When Mg on Zr's site in monoclinic ZrO2 in P21/c (charge -2, no free-carrier scattering, 1e20 defects/cm³, averaged over directions) is calculated with PBEsol (partly with r2SCAN force constants) + T-matrix and Boltzmann transport (remark: the same calculation in r2SCAN missed its lab check on dopants that give free carriers; the defect's scattering is probably a little low; the host's anharmonic force constants fit less well than usual), the phonon thermal conductivity at 300 K with defect-induced force-constant changes but no mass difference is 8.69 W/(m·K).
When S on O's site next to interstitial O in alpha-quartz SiO2 in P3221 (charge 0, atom: Si with 3 O at 1.61 Å and 1 S at 2.07 Å, 2.1 Å from the defect) is calculated with r2SCAN, the ground-state q_Bader(Si) is 3.12 e and the change in Si Bader charge relative to the perfect crystal is -0.11 e.
When OH⁻-mediated Si–O bond scission in the SiO2 model cluster Si(OSiH3)(OH)F-OSiH3 in water (3 added explicit waters, c(etchant) = 1 mol/L, along the associative path) is calculated with ωB97M-V/C-PCM//B3LYP-D4 (remark: this method missed its lab check; the change with temperature is unreliable), the base-10 logarithm of the per-bond Eyring rate in s⁻¹ at 80 °C and an etchant concentration of 1 mol L⁻¹ is 4.6.
When one HF molecule in amorphous SiO2 with one OH group to six Si (modelled as Si36O75H6) (at one cell's bottleneck, in a ring of 9 Si and 9 O atoms, centred 2.14 Å from the nearest atom of the undisturbed glass, closest contact H to O 1.54 Å, at the transition state) is calculated with r2SCAN+rVV10 (remark: the glass is a bond-switching model), the QTAIM charge of the molecule is -0.05 e, the molecular bond distance d_mol is 0.969 Å, the greatest distance moved by any atom of the glass is 1.28 Å and the host strain energy is 0.51 eV.
When one Li atom on free-standing monolayer h-BN with a four-atom hole (one N and its three neighbours) whose 6 rim atoms each carry one H is calculated with HSE06+rVV10 on r2SCAN+rVV10 geometries (remark: not checked against measurements), the Eb for penetration through the sheet, from the landing site is 0.57 eV.
When an O atom (bonded to 1 Si at 1.62 Å and 1 In at 2.09 Å with an angle of 125°; 0.8 Å into the amorphous InGaZnO4 from the interface) in a stack of amorphous SiO2 on an amorphous InGaZnO4 substrate is calculated with r2SCAN ΔSCF on HSE06 geometries (remark: atoms' shifts narrowly missed their lab check; one small model of the interface), the O 1s chemical shift from the average binding energy in the bulk-like region of the amorphous InGaZnO4 is 0.42 eV.
We ran harmonic transition-state theory on optB88-vdW//rev-vdW-DF2 on the reaction Al(CH3)2(Cp)* → Al(CH3)(Cp)* + CH3* on Al/Rh-terminated RhAl(110) (remark: the same calculation in rev-vdW-DF2 missed its lab check on barriers) and found that its log10(k1/s⁻¹), forward step, T = 200 °C is 11.2, its log10(k1/s⁻¹), forward step, T = 300 °C is 11.5, its log10(k1/s⁻¹), forward step, T = 400 °C is 11.7, its log10 of the reverse rate coefficient in s⁻¹ per surface site at 300 °C, for unit coverages of the reacting species is 9.6 and its log10 of the reactive sticking coefficient at 300 °C is 0.0.
When an O atom (bonded to 1 In, 1 Ga and 2 Zn; 2.82 Å from the defect) at interstitial H (charge -1; as a hydroxyl; nearest metals Zn at 2.5 Å, Zn at 2.6 Å, Ga at 2.7 Å, In at 2.8 Å and Ga at 3.0 Å) in a-InGaZnO (In:Ga:Zn = 2:1:1) is calculated with LAK on r2SCAN geometries (remark: such values missed their lab check; a learned potential made the glass; the structure isn't a minimum in HSE06; metals trap two of the electrons, and in HSE06 such forms are almost never as stable as charge +1; includes a lasting rearrangement of the glass), the electric quadrupole coupling constant C_Q of the O-17 nucleus is 2.96 MHz.
We ran optB88-vdW//rev-vdW-DF2 on the Al(CH3)2Cl2 adsorbate on the Al/Ir-terminated IrAl(110) facet (remark: the same calculation in rev-vdW-DF2 missed its lab check; some starts fell apart, so it may be short-lived) and found that its formation energy taking Al(s), CH4(g), HCl(g) and H2(g) as the reference states is -2.39 eV.
We ran ωB97X-D3(BJ) on the gas-phase oxidative-addition TS for Ru(CO)4 + CH3OH → RuH(CH3O)(CO)4 (reaction path with spin multiplicity 1) and found that its magnitude of ν_imag is 1396 cm^-1 and its sum of Hirshfeld atomic charges Σq over the fragment from reactant 1 is 0.20 e.
We ran RPBE//rev-vdW-DF2 on the step RuCl4* + H* → RuCl3* + HCl* on RuAl(100) with Al termination (remark: this method puts whole depositions too far uphill; a bond is so stretched that an adsorbate may be little more than its pieces) and found that its ΔE of reaction with adsorbates at infinite separation is 1.34 eV.
When the addition reaction MoOF4 + CH3OH → Mo(CH3O)(OH)F4 in the gas phase is calculated with transition-state theory with Eckart tunneling on PW6B95-D3(BJ)//ωB97X-D3(BJ) (ωB97X-V for some structures) (remark: not checked against measurements; may be far slower at low pressure), the log10 of the bimolecular rate constant in cm³/(molecule·s) at 100 °C (high-pressure limit) is -25.1, the log10 of the bimolecular rate constant in cm³/(molecule·s) at 200 °C (high-pressure limit) is -22.9, the log10 of the bimolecular rate constant in cm³/(molecule·s) at 300 °C (high-pressure limit) is -21.4 and the log10 of the bimolecular rate constant in cm³/(molecule·s) at 400 °C (high-pressure limit) is -20.3.
When interstitial F in TiSi in Pnma is calculated with r2SCAN (remark: not checked against measurements), the E_f − E_f,min for F sites, Ti-rich limit bounded by zero native defect formation energy is 2.89 eV, the E_f − E_f,min for F sites, Si-rich limit bounded by zero native defect formation energy is 0.90 eV and the relative formation energy of F (most stable site = 0) at chemical potentials midway between the two limits is 1.14 eV.
We ran RPBE + transition-state theory with r2SCAN vibrations on La vacancy in LaSi2 in I41/amd (remark: the same calculation in r2SCAN missed its lab check on diffusion in compounds; a lower path may exist) and found that its lg D of the migrating defect in the [001] direction (c axis), D in cm² s⁻¹, 300 °C is -26.1.
We ran optB88-vdW//r2SCAN+rVV10 on isopropoxodimethylaluminium adsorbed on a full inhibitor layer of acetylacetone (enol) (bound by Hacac → C5H7O2* + ½ H2; 2.5 per nm²) on bare Ru(0001) (1.57 nm² cell) (remark: not checked against measurements) and found that its energy change on adsorption of the intact molecule (negative if bound) is -1.45 eV.
When the reaction MoO* → Mo* + O* on Mo/Si-terminated tetragonal MoSi2(110) is calculated with r2SCAN+rVV10//rev-vdW-DF2 (remark: the same calculation in rev-vdW-DF2 missed its lab check; only an estimate, as no saddle converged), the forward activation barrier from the adsorbed reactant is 0.82 eV.
When interstitial Ni at the intrinsic stacking fault on (111) in Si in Fd-3m (charge 0) is calculated with r2SCAN (VASP) (remark: not checked against measurements), the defect–fault interaction energy at the energetically preferred fault site, negative if attractive is -0.328 eV.
When the production of SiH3⁻ plus TeCl by dissociative attachment of a free electron to vapor-phase Te(SiH3)Cl is calculated with B2GP-PLYP-D3(BJ)//ωB97X-D3(BJ) (remark: not checked against measurements), the thermodynamic energy threshold E_thr at 0 K is 1.28 eV.
When the first transition state in the aqueous cleavage of the Si-N bond of Si(OPO(OH)2)(OH)2-NHSiH3 (a cluster model of nitride in phosphoric acid) by HF (3 further explicit waters, etchant at 1 mol/L, associative path; at this point: Si-F forms) is calculated with ωB97M-V/SMD//B3LYP-D4, the WBI of the Si–N bond to the leaving group is 0.55, the charge of the central Si in Knizia's intrinsic atomic orbital scheme is 1.90 e, the IAO charge on the leaving N is -0.96 e and the bond order (Wiberg) of the nascent Si–F bond is 0.15.
We ran scalar-relativistic LDA on an isolated pair of neutral H and K atoms (lowest electronic state found, classical scattering by the repulsive part of the potential, by centre-of-mass energy) (remark: not checked against measurements) and found that its transport cross section at 100 eV is 0.826 Å², its transport cross section at 300 eV is 0.342 Å², its transport cross section at 1000 eV is 0.0965 Å² and its transport cross section at 3000 eV is 0.0251 Å².
We ran RPBE//r2SCAN+rVV10 on the reaction N-H* + N-GaMe2* → (N)2GaMe* + CH4 (later ligand exchange; following N-H* + GaMe3 → N-GaMe2* + CH4; the grafted Ga is bonded to one N and one NH2 of the surface) on GaN(10-10), with one NH2 on each top Ga and one H on each top N (0.99 nm² cell) (remark: r2SCAN+rVV10 missed its lab check on barriers; a lower path may exist) and found that its energy barrier is 1.74 eV.
When dissociation of adsorbed AlCl3F into AlCl2F* and Cl* on Al-terminated Al3Ta(110) is calculated with harmonic transition-state theory on r2SCAN+rVV10//rev-vdW-DF2 (remark: the same calculation in rev-vdW-DF2 missed its lab check on barriers), the log10(k1/s⁻¹), forward step, T = 200 °C is 12.2, the log10(k1/s⁻¹), forward step, T = 300 °C is 12.2, the log10(k1/s⁻¹), forward step, T = 400 °C is 12.3 and the log10 of the reverse rate coefficient in s⁻¹ per surface site at 300 °C, for unit coverages of the reacting species is 10.8.
We ran r2SCAN+rVV10 on wurtzite-type Al0.67Sc0.33N with lanthanum substituted on 8.33% of the cation sites ((0001) growth plane, -1% biaxial strain, disorder represented by a single quasi-random Al28Sc16La4N48 supercell) (remark: this method missed its lab check) and found that its electronic dielectric constant in the basal plane is 5.46 and its εzz^∞ (z ∥ c) is 5.57.
We ran HSE06+rVV10 on r2SCAN+rVV10 geometries on single Mn atom on S-deficient freestanding monolayer GaS, one S atom removed from the top surface (remark: not checked against measurements; a trap on the path costs more to leave; from below, a trap on the path costs more to leave; leaving the opening costs more) and found that its activation energy for passing through the sheet from above, starting from the landing site is 1.90 eV and its penetration barrier from below, relative to the landing site is 1.18 eV.